Simulation summary

* ScAl2N3 (Immm): r2SCAN meta-GGA bulk modulus 244 GPa
* TlBa2AlS4 (Pnma): r2SCAN+rVV10 bulk modulus 38 GPa
* Bi4TeI (P-3m1): r2SCAN+rVV10 bulk modulus 27 GPa
* LiMoN2 (R3m): r2SCAN meta-GGA bulk modulus 166 GPa
* MnFeCo3Si (P3m1): r2SCAN meta-GGA bulk modulus 226 GPa
* Ni13Pd3B (R-3m): r2SCAN meta-GGA bulk modulus 201 GPa
* kumtyubeite (Ca5Si2O8F2): r2SCAN meta-GGA bulk modulus 94 GPa
* Sr8ON4 (F-43m): r2SCAN+rVV10 bulk modulus 46 GPa
* La3Y2Al3O12 (Ia-3d): r2SCAN meta-GGA bulk modulus 147 GPa
* LiHf2ZrOs2Ir3Al2Si (Imm2): r2SCAN meta-GGA bulk modulus 209 GPa
* Sn2BiTe (R-3m): r2SCAN+rVV10 bulk modulus 51 GPa
* Ca2TeSe (R-3m): r2SCAN+rVV10 bulk modulus 47 GPa
* Sr4CdSn11O16 (P1): r2SCAN meta-GGA bulk modulus 40 GPa
* LaYTi2S6 (P21/m): r2SCAN meta-GGA bulk modulus 81 GPa
* SrCoGa6 (P4/mmm): r2SCAN meta-GGA bulk modulus 77 GPa
* magnesium thiogallate (C2/c): r2SCAN meta-GGA bulk modulus 46 GPa